First-principles data

compound  space group  functional  result  experimental value
Ba<sub>2</sub>Mg(AsO<sub>4</sub>)<sub>2</sub>  #14  HSE06 hybrid DFT  calculated E<sub>g</sub> 5.64 eV  -
Cu<sub>2</sub>FeSiSe<sub>4</sub>  #121  r2SCAN meta-GGA  shear modulus 29 GPa; Young's modulus of elasticity 76 GPa  -
ZnAl<sub>2</sub>Te<sub>4</sub>  #121  r²SCAN+rVV10  ρ 4.92 g/cm^3; ΔE vs. competing phases 5 meV atom⁻¹; energy of cohesion 3.27 eV/atom  ZnAl2Te4 (phase not stated): density = 4.955 g/cm³ (x-ray density)
Y<sub>6</sub>Se<sub>3</sub>S<sub>2</sub>  #166  r2SCAN meta-GGA  ρ 5.22 g/cm^3; ΔE vs. competing phases 13 meV atom⁻¹; energy of cohesion 5.39 eV/atom; density of states at the Fermi level 0.44 per eV per atom  -
Zr<sub>2</sub>V<sub>2</sub>FeCo(011) surface  #38  r2SCAN meta-GGA  E<sub>ad</sub> of H using r²SCAN -1.14 eV; E<sub>ad</sub> of S using r²SCAN -3.67 eV; r2SCAN adsorption energy of H relative to that of S 2.52 eV  -
tetradymite-type Hf<sub>2</sub>PTe<sub>2</sub>  #166  r²SCAN+rVV10  ρ 8.64 g/cm^3; ΔE vs. competing phases -7 meV atom⁻¹; energy of cohesion 5.56 eV/atom; density of states at the Fermi level 0.29 per eV per atom  -
ikunolite (Bi<sub>4</sub>S<sub>3</sub>)  -  r²SCAN+rVV10  shear modulus 16 GPa; Young's modulus of elasticity 42 GPa  -
Ce2Ru3Ir3B4  P2/m  r2SCAN meta-GGA  calculated E<sub>g</sub> 0.00 eV  -